Calculated properties

We ran DFT (r2SCAN) on O trapped at a vacancy of N in MoN [Pnma] (O next to 6 Mo and 3 N, including the vacancy's formation, O taken from H2O with release of H2, removed N referred to the pure element) (remark: not checked against measurements; the defect's cell may have distorted, which slightly raises its energy) and found that its solution energy E_sol excluding zero-point energy is 1.03 eV and its E_sol (with ZPE) is 0.80 eV.

We ran DFT (r2SCAN) on the (Hf_Si–v_N) defect complex in β-N4Si3 (at the N site with 3 Si neighbors (average distance 1.74 Å), spin moment 0 μB in the -1 charge state and 1 μB in the -2 charge state, with the -1 charge state in a metastable structure) and found that its offset ΔQ of the potential energy curve minima for charge states -1 and -2 is 1.58 amu^½ Å and its maximum atomic displacement between charge states -1 and -2 is 0.09 Å.

When a Si dangling bond back-bonded to three O atoms near the SiO2/Si(110) interface (4.3 Å into the amorphous SiO2 from interface 2, total charge 0, reaction: Si-H + HCl → Si-Cl + H2) is calculated with DFT (r2SCAN) (remark: one path at one site in one model; not checked against measurements), the reverse energy barrier is 2.51 eV.

When an O atom (neighbours Zn at 1.92 Å (which has 3 O), Zn at 1.95 Å (4 O), Zn at 2.01 Å (4 O), Zn at 2.20 Å (4 O)) in Ga-Zn-O in the amorphous phase (Ga:Zn at. ratio 1:5) (defect-free quenched configuration #2, spectral broadening 1 eV, measured ZnO peak used as the energy calibration standard) is calculated with r²SCAN with half a core hole (remark: such values missed their lab check; a learned potential made the glass), the O K-edge onset energy (σ = 0.25 Mb) is 531.74 eV, the center of gravity of the O K-edge absorption from 528 to 548 eV is 538.61 eV, the O K-edge XAS peak position (1st of 3 peaks) is 533.1 eV, the O K-edge NEXAFS peak energy (2nd peak out of 3) is 537.0 eV and the energy of the 3rd of 3 absorption maxima at the oxygen K edge is 542.9 eV.

We ran harmonic transition-state theory on rev-vdW-DF2 on IrCl(CO)3(ads) → Ir(CO)3(ads) + Cl(ads) on Ir(111) at a CO precoverage of 5.8 nm⁻² (surface cell area 1.03 nm²) (remark: this method missed its lab check on clean surfaces' barriers; the layer rearranges into a higher form than its reference, and a lower one may exist; may be too fast, as any rise to the separated fragments isn't counted) and found that its base-10 logarithm of the forward reaction rate constant in s⁻¹ at 200 °C is 10.2, its base-10 logarithm of the forward reaction rate constant in s⁻¹ at 300 °C is 10.6, its base-10 logarithm of the forward reaction rate constant in s⁻¹ at 400 °C is 10.9 and its log10 of the unblocked reaction probability per gas-surface encounter at 300 °C (no blocking by the layer) is 0.0.

When an O atom (bonded to 1 In and 3 Ga; 2.49 Å from the defect) at an O vacancy holding two H (charge 0; as two H on metals; the missing O was bonded to 1 In and 2 Ga; nearest metals Ga at 2.0 Å, Ga at 2.2 Å, In at 2.3 Å, Ga at 2.8 Å and Ga at 3.5 Å) in amorphous In-Ga oxide (In:Ga = 1:2) is calculated with LAK on r²SCAN geometries (remark: such values missed their lab check; a learned potential made the glass), the oxygen-17 quadrupolar coupling C_Q is 1.36 MHz.

We ran r²SCAN on r²SCAN+rVV10 geometries on a freestanding (001)-oriented monoclinic Hf0.5Zr0.5O2 (P21/c) thin film with a thickness of 6 cation layers (Hf and Zr in alternate planes, 2×1 cell, bare, doped with 2 Lu for Hf and 1 O vacancy per 53 Å² cell, dopants in the second cation layer at the face with the lower vacuum level before doping) (remark: the same calculation in r2SCAN+rVV10 missed its lab check) and found that its segregation energy per Lu atom from the film center, negative if favored is -0.087 eV per Lu.

When the reaction Al(CH3)Cl* → Al(CH3)* + Cl* on Ni(111) is calculated with harmonic transition-state theory on RPBE//rev-vdW-DF2 (remark: the saddle is mainly another motion than the bond's breaking), the base-10 logarithm of the forward reaction rate constant in s⁻¹ at 200 °C is 11.1, the base-10 logarithm of the forward reaction rate constant in s⁻¹ at 300 °C is 11.3, the base-10 logarithm of the forward reaction rate constant in s⁻¹ at 400 °C is 11.4 and the log10 of the reverse rate coefficient in s⁻¹ per surface site at 300 °C, for unit coverages of the reacting species is 10.9.